First-principles data

A neutral Mn vacancy in CaMnNiP2 (I-4m2) (25-atom cell, from the pure elements) was studied in OFR2 (remark: doubtful: it includes the strain energy of another functional's geometry), where its formation energy equals 0.42 eV.
Within r²SCAN, a neutral K vacancy in KGeH3 (Pmn21) (40-atom cell, from the pure elements) (remark: doubtful: it includes the strain energy of another functional's geometry) is found to have a formation energy of 3.27 eV.
Within PBEsol, a neutral C interstitial in Y6CSe5 (C2/m) (36-atom cell, from the pure elements) is found to have a formation energy of -0.24 eV.
Within PBEsol, a neutral S monovacancy (site 4 of 5) in Cd₆S₅Se (Cm, monoclinic) (vs. pure elements, 24 atoms/cell) (remark: doubtful: it relaxed to a cell whose proportions differ from the given one's by over 8%) is found to have a formation energy of 2.66 eV.
Within revTPSS, a neutral O monovacancy (next to 3 Ir) in Ir₃MoO₈ (R-3, rhombohedral) (vs. pure elements, 24 atoms/cell) (remark: doubtful: it includes the strain energy of another functional's geometry) is found to have a formation energy of 3.53 eV.
A neutral As antisite on the Al site (next to 4 P) in ordered Ga₀.₂₅Al₀.₇₅P₀.₇₅As₀.₂₅ (Amm2, orthorhombic) (vs. pure elements, 32 atoms/cell) was studied in HSE06 (remark: doubtful: it includes the strain energy of another functional's geometry), where its formation energy equals 3.15 eV.
Within PBEsol, a neutral Sn monovacancy in SnGe₁₀Si (P3m1, trigonal) (vs. pure elements, 48 atoms/cell) (remark: doubtful) is found to have a formation energy of 1.31 eV.
A neutral H interstitial in NpAsS (P4/nmm, tetragonal) (vs. pure elements, 24 atoms/cell) was studied in SevenNet-l3i5 (machine-learned potential), where its formation energy equals 0.99 eV.
A neutral N interstitial in CaPtP (P213) (24-atom cell, from the pure elements) was studied in PBEsol, where its formation energy equals 0.69 eV.
A neutral Ti monovacancy (16-fold site) in Al₆Ti₇ (R-3m, rhombohedral) (Ti-rich limit, 52-atom supercell) was studied in PBEsol, where its formation energy equals 2.82 eV.
A neutral Pt vacancy (next to 3 Ge, 4 Pt and 2 Si) in Pt6Ge3Si (C2/m) (30-atom cell, from the pure elements) was studied in optB88-vdW (remark: doubtful: it includes the strain energy of another functional's geometry), where its formation energy equals 0.36 eV.
Within r²SCAN, a neutral Mo vacancy (next to 12 Fe, 1 Mo and 3 Ru) in Mo3RuFe8 (P3m1) (36-atom cell, from the pure elements) is found to have a formation energy of 3.08 eV.
A neutral Sc vacancy in ScCu2Si2 (I4/mmm) (25-atom cell, from the pure elements) was studied in r²SCAN, where its formation energy equals 3.81 eV.
Within MACE-MPA-0 (machine-learned potential), a neutral Sr antisite on the Ca site (3-fold site) in Zn₂Ca₃Sr₂ (P-1, triclinic) (vs. pure elements, 35 atoms/cell) is found to have a formation energy of 0.10 eV.
Within r²SCAN, a neutral H interstitial in Cd8S3Se3Te2 (Pm) (32-atom cell, from the pure elements) (remark: doubtful: the cell, or its vacuum, may be too small for this result) is found to have a formation energy of 1.79 eV.
A neutral Se-on-Te antisite (site 1 of 4) in Mo4SSe3Te4 (P1) (24-atom cell, from the pure elements) was studied in SCAN+rVV10 (remark: doubtful: it includes the strain energy of another functional's geometry), where its formation energy equals -0.60 eV.